Simulation summary

Crystal, System, Theory, Remark, Result
the reaction MoO2(acac)2* → MoO(acac)2* + O* on Mo(321) precovered with 1.2 acac per nm², "1.67 nm² cell, acac: acetylacetonate", rev-vdW-DF2, the saddle has no imaginary mode on a rigid slab, Mo-O distance in the transition state (breaking bond) 2.72 Å; net Bader charge on the adsorbate in the transition state -2.61 e; zero-point correction to the forward barrier 0.02 eV
the reaction Mo(OH)Cl4* → MoCl4* + OH* on Si-terminated Mo5Si3(110), -, rev-vdW-DF2, -, Mo-O distance in the transition state (breaking bond) 2.83 Å; magnitude of the transition state's imaginary frequency (rigid slab) 136 cm-1; net Bader charge on the adsorbate in the transition state -1.95 e; zero-point correction to the forward barrier -0.04 eV